## Pb2SnTiO6 (No. 38)
SevenNet-0 (machine-learned potential) results
average volume per atom: 15.1 Å³/atom

## SnSeTe (No. 186), under 0.5 GPa pressure
DFT (LDA) results
average volume per atom: 26.4 Å³/atom

## CaSrNF (No. 160), under biaxial strain of -0.5% in the (0001) plane
PET-MAD-S 1.6 (machine-learned potential) results
average volume per atom: 17.1 Å³/atom

## WMoTiSi3 (No. 38)
DFT-r2SCAN results
average volume per atom: 14.3 Å³/atom

## PbBrI (No. 156), under biaxial strain of +0.8% in the (0001) plane
rev-vdW-DF2 results
average volume per atom: 39.0 Å³/atom

## Cr4Zr4Si7 (No. 139)
DFT-PBE results
average volume per atom: 15.0 Å³/atom

## SnSiO4 (No. 82)
PET-OMat-S (machine-learned potential) results
average volume per atom: 18.4 Å³/atom

## SnMoSe4 (P-3m1), at 2 GPa
PBE+D3(BJ) results
average volume per atom: 21.2 Å³/atom

## Ti2N2O (Cmc21), -1% biaxial strain in the (100) plane
rSCAN results
average volume per atom: 16.2 Å³/atom

## Ca2SbI (No. 156)
PBEsol+D3(BJ) results
average volume per atom: 35.9 Å³/atom

## TiMoN2 (P3m1)
DFT-PBE results
average volume per atom: 12.1 Å³/atom

## CdMg2ZnO4 (No. 38)
PET-OMAD-S (machine-learned potential) results
average volume per atom: 13.5 Å³/atom